Os-Al compound Os2Al3 (I4/mmm), freestanding NW (wire axis ∥ [110], D = 0.44 nm), 5 atoms per repeat, as Al3Os2, 300 K, current along the wire by r2SCAN meta-GGA (remark: not checked against measurements; partly reconstructed from the ideal cut; magnetic here, unlike the bulk, perhaps spuriously) → G_ball 0.979 G₀, ballistic conductance per unit area 0.488 ×10¹⁵ S/m², conductance per unit cross section relative to bulk in the ballistic limit 0.874, σ/σ_bulk in the constant relaxation time approximation with τ = τ_bulk 0.945, ratio of majority-spin to total ballistic conductance 96 %
RhSi (rhodium silicide) (Pnma), freestanding NW (wire axis ∥ [001], D = 0.84 nm), 26 atoms per repeat, as Rh13Si13, 300 K, current along the wire by PBEsol on rescaled r²SCAN geometries (remark: not checked against measurements; partly reconstructed from the ideal cut) → ballistic conductance for a Fermi level shift of -0.2 eV 2.73 G₀, ballistic conductance for a Fermi level shift of -0.1 eV 3.03 G₀, ballistic conductance for a Fermi level shift of +0.1 eV 2.52 G₀, ballistic conductance for a Fermi level shift of +0.2 eV 1.24 G₀